First-principles data

Task: estimate the HSE06 on r2SCAN geometries result for an O atom (bonded to 2 In and 1 Zn; 1.54 Å from the defect) at interstitial H (charge -1; as a hydroxyl; nearest metals Ga at 2.3 Å, Zn at 2.4 Å, Zn at 2.5 Å, Zn at 2.6 Å and In at 2.6 Å) in amorphous InGaZnO4 (cooled at 3 K/ps) (remark: such values missed their lab check; a learned potential made the glass; it may ionize in a larger cell; metals trap two of the electrons, and in HSE06 such forms are almost never as stable as charge +1).
Answer: C_Q(¹⁷O) 3.64 MHz

Q: What does r2SCAN+rVV10 + SOC give for substrate-free 1L 2H-WS₂ with one Nb adatom (remark: the same atoms are lower as another defect; such values missed their lab check)?
A: The (0/1+) CTL above the VBM is 0.67 eV, the (0/1+) CTL below the CBM is 1.04 eV, the CTL (+1/0) w.r.t. vacuum is -5.05 eV, the (1-/0) CTL above the VBM is 2.09 eV, the (1-/0) CTL below the CBM is -0.38 eV and the CTL (0/-1) w.r.t. vacuum is -3.63 eV.

Task: estimate the PBEsol ΔSCF on r2SCAN+rVV10 geometries result for an F atom (bonded to Si; one of 2 alike) of intact adsorbed SiF4 on aminated m-HfO₂(001) with 3.8 bridging NH₂/nm² and 3.8 bridging OH/nm² (coverage 0.95 per nm²) (remark: its lab check passed, but had no case like this; the surface is metastable, as it has a lower form).
Answer: binding energy Eb of the fluorine 1s level with respect to the vacuum level of the surface without adsorbates (calibrated to one measured line) 689.89 eV

Task: estimate the r2SCAN on HSE06 geometries result for Mg on Ti's site next to N on O's site in anatase TiO2 (space group I41/amd) (charge 0, spin 1/2, about Cs symmetry, nucleus: Ti with 5 O at 1.85 to 2.11 Å and 1 N at 1.95 Å, 1.95 Å from the atom with the most spin).
Answer: nuclear quadrupole coupling constant CQ of ⁴⁷Ti 26.5 MHz and Voronoi spin population of the atom -0.023 electrons

Task: estimate the RPBE//r2SCAN+rVV10 result for the reaction N-H* + HfI4 → N-HfI3* + HI (first ligand exchange) on β-Si3N4(0001) with 6.0 NH2 and 6.0 NH per nm² (1.50 nm² cell) (remark: r2SCAN+rVV10 missed its lab check on barriers; a lower path may exist).
Answer: ΔE‡ (from the adsorbed state) 0.71 eV

Task: estimate the r2SCAN+rVV10 result for a loss peak (mostly the bend of OH bonded to Hf and Si) in the infrared difference spectrum (after less before, reacting groups only, field normal to the surface, 20 cm-1 line width) of the step O-HfBr3* + NH3 → O-HfBr2(NH2)* + HBr (earlier: HfBr4 binds at O-H and loses Br as HBr) on α-cristobalite SiO2(101) with 4.9 single silanols per nm² (1.6 nm² cell) (remark: not checked against measurements; the product may have lower forms).
Answer: lost infrared intensity, normalised to one cell and quoted for a single line of matching height 89 km/mol

Q: What does r2SCAN on HSE06 geometries give for a substitutional La impurity at the Zr site next to an O vacancy defect (La_Zr–v_O) in monoclinic ZrO₂ (charge +2, spin 1/2, on the O site with 3 Zr at a mean 2.09 Å, about C1 symmetry, nucleus: O with 2 Zr at 1.98 to 2.19 Å and 1 La at 2.40 Å, 2.43 Å from the atom with the most spin) (remark: in a test radical the isotropic part was over 25% off the all-electron value)?
A: The isotropic hyperfine interaction with the oxygen-17 nucleus is -41.4 MHz and the axial component of the ¹⁷O hyperfine tensor, (A∥ − A_iso)/2 is -34.6 MHz.

Q: What does PBE0-D3(BJ) on r2SCAN+rVV10 geometries give for the reaction Ge-Se + HF → Ge-F + H-Se of one molecule with one Ge-Se bond in amorphous GeSe (at one 2.4 Å bond picked as typical, with the attacked Ge bonded to 2 Se and 2 Ge, and the leaving Se to 2 Ge at an angle of 96° to the bond) (remark: a learned potential made the glass)?
A: The computed HOMO–LUMO gap at Γ of the initial molecule-free cell is 1.97 eV and the computed Γ-point band gap of the supercell in the pre-reaction complex is 1.95 eV.

Task: estimate the PBEsol ΔSCF on HSE06 geometries result for an N atom (bonded to 1 H at 1.01 Å and 2 Si at 1.71 to 1.75 Å; 5.1 Å from the defect's centre; 2.9 Å into the amorphous Si3N4 from the other interface) at an N vacancy (charge 0; spin moment 1 μB; 5.8 Å into the amorphous Si3N4 from the interface) in a stack of Si₃N₄ capped with SiO₂ (remark: atoms' shifts narrowly missed their lab check; one small model of the interface; atoms move off their sites; a lower structure may be missing).
Answer: N 1s core-level shift in the initial-state approximation, relative to the average for atoms inside the amorphous Si₃N₄ in the absence of the defect 0.01 eV and screening contribution to the N 1s binding-energy shift with respect to the average inside the a-Si₃N₄ without the defect 0.41 eV

Task: estimate the r2SCAN+rVV10 result for Mg-Sn co-doped wurtzite GaN with 4.17% Mg and 4.17% Sn on the cation sites (stress-free, one quasi-random Ga44Mg2Sn2N48 cell, lowest unconstrained path found for polarization reversal in 48 formula units) (remark: not checked against measurements).
Answer: polarisation switching barrier 113.6 meV per formula unit

Q: What does HISS give for a substitutional Al impurity next to Fe at an interstitial site (Al_Si–Feᵢ) in diamond cubic Si (net spin 4 μB at charge +1 and 3 μB at charge 0) (remark: such values missed their lab check)?
A: The free-to-bound emission linewidth at 0 K (electron capture in charge state +1) is 0.10 eV and the PL FWHM (0 K, hole capture, initial charge 0) is 0.09 eV.

Q: What does LAK on r2SCAN geometries give for an In atom (bonded to 6 O; 3.64 Å from the defect) at an O vacancy with one H 4.3 Å away (charge -1; as H on metal; the missing O was bonded to 2 In and 2 Zn; the metals nearest to the vacant site are In at 1.7 Å, Zn at 1.9 Å, Zn at 2.0 Å, Zn at 2.6 Å and Zn at 3.3 Å) in In-Ga-Zn oxide (amorphous, 1:1:2 metal atomic ratio) (remark: such values missed their lab check, which had only other elements; a learned potential made the glass; it may ionize in a larger cell; metals trap two of the electrons, and in HSE06 such forms are almost never as stable as charge +1; includes a lasting rearrangement of the glass)?
A: The ¹¹⁵In nuclear quadrupole coupling constant (C_Q) is 138 MHz.

Task: estimate the r2SCAN+rVV10 result for the reaction Ge-H* + InMe3 → Ge-Me* + InHMe2 (ligand's swap with surface hydrogen) on Ge(100)-(2×1), with one H on each dimer atom (1.28 nm² cell) (remark: not checked against measurements).
Answer: ΔE‡ (from the adsorbed state) 1.22 eV, transition-state energy relative to the separated reactants 0.65 eV, barrier for the back reaction of the adsorbed products 1.23 eV and maximum uphill energy along the full pathway through desorption, from any state to any later one 1.22 eV

Task: estimate the ωB97M-V//r2SCAN+rVV10 result for acetylacetone (enol) adsorbed on bare amorphous Al2O3 (coverage 0.90 per nm², reacted: split into C5H7O2 (on Al) and H (on O), 1 O-H bond opened) (remark: not checked against measurements; one small patch, and a learned potential made the glass; other products may be lower).
Answer: reaction energy for chemisorption from the gas, with reaction at the surface (negative = exothermic) -3.05 eV

Task: estimate the ωB97M-V//ωB97X-D3(BJ) result for the gas-phase dissociation Hf(SiH3)(NMe2)3⁺ → Hf(NMe2)3⁺ + SiH3 (remark: not checked against measurements).
Answer: energy of dissociation at 0 K 0.90 eV

Task: estimate the DFT-r2SCAN result for Ga on Si's site next to a vacancy of Ge in zinc-blende SiGe (space group F-43m) (an ordered alloy, net spin 0 μB at charge +1 and 1 μB at charge 0) (remark: the same atoms are lower as another defect; one charge would lose its carrier to a band; such values missed their lab check).
Answer: free-to-bound emission linewidth at 0 K (electron capture in charge state +1) 0.04 eV